Simulation summary

At the DD-PBE0 on HSE06 geometries level, the O–Be complex (O(i)–Be(Si)) in 4H-silicon carbide (4H polytype, charge -1, spin 1/2, on the quasi-cubic site of Si, about Cs symmetry, nucleus: C with 4 Si at 1.86 to 1.90 Å, 2.83 Å from the atom with the most spin, mean of 2 alike) shows a carbon-13 contact hyperfine coupling of 17.4 MHz, a dipolar part of the ¹³C hyperfine interaction, (A∥ − A_iso)/2 of 2.98 MHz and a spin-up minus spin-down electron count in the atom's Voronoi cell of 0.028 electrons.
At the HSE level, the vacancy–Be complex (Vac(C)–Be(C)) in diamond (carbon) (charge +1, spin 1/2, about Cs symmetry, nucleus: C with 4 C at 1.54 to 1.57 Å, 2.44 Å from the atom with the most spin) (remark: may not be the lowest state of this charge) shows a carbon-13 contact hyperfine coupling of 12.3 MHz, a dipolar part of the ¹³C hyperfine interaction, (A∥ − A_iso)/2 of 2.51 MHz, a spin-up minus spin-down electron count in the atom's Voronoi cell of 0.019 electrons, a s-projected spin magnetization within the atom's PAW sphere of 0.002 electrons and an integrated p spin density inside the atomic PAW sphere of 0.013 electrons.